Simulation summary

Compound & Symmetry & Functional & Result & lab value \\
\hline
Co$_{2}$Si & Fm$\bar{3}$m, no. 225 & r2SCAN & density 6.77 g/cm³; energy above competing phases 296 meV/atom; cohesive energy 4.71 eV/atom; states at Fermi level 0.98 per eV per atom & Co2Si (α (orthorhombic), Pnma): density 7.42 g/cm³ \\
Sc$_{17}$Ti$_{18}$N$_{36}$ & C2/m, no. 12 & r2SCAN & density 4.79 g/cm³; energy above competing phases 7 meV/atom; cohesive energy 6.62 eV/atom; states at Fermi level 0.29 per eV per atom & - \\
TlV3O8 & P21/m & r2SCAN+U & density 4.91 g/cm³; energy above competing phases -4 meV/atom & - \\
PaNi$_{4}$As$_{2}$ & P4$_{2}$/mnm, no. 136 & r2SCAN & density 10.41 g/cm³; energy above competing phases -6 meV/atom; cohesive energy 4.94 eV/atom; states at Fermi level 0.61 per eV per atom & - \\
CuCd$_{2}$InS$_{4}$ & I$\bar{4}$, no. 82 & r2SCAN+rVV10 & density 4.82 g/cm³; energy above competing phases 6 meV/atom; cohesive energy 3.42 eV/atom & - \\
Ge$_{2}$SiAs & R$\bar{3}$m, no. 166 & r2SCAN+rVV10 & density 4.62 g/cm³; energy above competing phases 57 meV/atom; cohesive energy 4.00 eV/atom; states at Fermi level 0.01 per eV per atom & - \\
ScVCoB$_{6}$ & Pbam, no. 55 & r2SCAN & density 4.91 g/cm³; energy above competing phases -4 meV/atom; cohesive energy 6.32 eV/atom; states at Fermi level 0.41 per eV per atom & - \\
Zn$_{2}$FeF$_{6}$ & C2/m, no. 12 & r2SCAN+U & density 4.54 g/cm³; energy above competing phases 35 meV/atom & - \\